{"compound": "monoclinic Hg2CdO2", "space_group": "C2/m", "method": "DFT-r2SCAN", "formation enthalpy [eV per atom]": -0.66}
{"compound": "monoclinic KLiSi2O5", "space_group": "P21", "method": "DFT-HSE06", "calculated Eg [eV]": 6.68}
{"compound": "Cs2MnCl5", "space_group": "P4/mmm", "method": "r2SCAN+U+rVV10", "V/N [Å³ per atom]": 32.3}
{"compound": "orthorhombic MgCoSi", "space_group": "Imma", "method": "DFT-r2SCAN", "V/N [Å³ per atom]": 13.3}
{"compound": "monoclinic Li5BiO5", "space_group": "C2/m", "method": "DFT-HSE06", "calculated Eg [eV]": 3.04}
{"compound": "HoAu3", "space_group": "I4/mmm", "method": "DFT-PBE", "formation energy ΔEcp relative to the most competing phases [meV per atom]": 43, "electronic DOS g(EF) [per eV per atom]": 0.42}
{"compound": "orthorhombic Tl2FeCl5", "space_group": "Cmcm", "method": "r2SCAN+U+rVV10", "largest site-resolved magnetic moment [Bohr magnetons]": 4.02, "saturation magnetisation μ_0M_s [T]": 0.00, "FM stabilisation energy against the most favourable competing order [meV per magnetic atom]": -71.7}
{"compound": "hexagonal OsIrB2", "space_group": "P-6m2", "method": "DFT-r2SCAN", "mass per unit volume [g cm⁻³]": 15.96, "formation energy ΔEcp relative to the most competing phases [meV per atom]": 43, "cohesive energy per atom [eV per atom]": 7.13, "electronic DOS g(EF) [per eV per atom]": 0.34}
{"compound": "tetragonal PrMg2PdSn", "space_group": "I4/mmm", "method": "DFT-r2SCAN", "V/N [Å³ per atom]": 22.9}
{"compound": "monoclinic PbNiPdF6", "space_group": "Pc", "method": "r2SCAN+U", "net magnetic moment μ [μB per atom]": 0.00}
{"compound": "tetragonal Ac2CuIn", "space_group": "P4/mmm", "method": "DFT-r2SCAN", "mass per unit volume [g cm⁻³]": 8.50, "formation energy ΔEcp relative to the most competing phases [meV per atom]": 90, "cohesive energy per atom [eV per atom]": 3.63, "electronic DOS g(EF) [per eV per atom]": 1.14}
{"compound": "zinc-blende magnesium oxide", "method": "r2SCAN+U", "mass per unit volume [g cm⁻³]": 2.82, "expt.": "MgO (periclase, Fm-3m): density = 3.6 g/cm³ (298 K)"}
{"compound": "monoclinic Ba2BeBiN", "space_group": "P21/m", "method": "DFT-HSE06", "calculated Eg [eV]": 1.09}
{"compound": "trigonal La8Bi3I8", "space_group": "P-3m1", "method": "DFT-r2SCAN", "calculated Eg [eV]": 0.00}
{"compound": "tetragonal potassium niobate", "space_group": "P4mm", "method": "DFT-r2SCAN", "optical dielectric constant calculated with r2SCAN": 5.04, "expt.": "KNbO3 (Amm2): electronic permittivity = 4.5 (single crystal, at 1060 nm, square of refractive index at 1.06 um)"}
{"compound": "tetragonal W4CoB2P", "space_group": "I4/mcm", "method": "a learned potential, which relaxed it where DFT didn't", "MLFF-relaxed volume [Å³ per atom]": 11.69, "formation energy of the structure optimised solely with a machine-learnt potential [eV per atom]": -0.264, "MLIP hull distance at the MLIP-optimized geometry [meV per atom]": 99}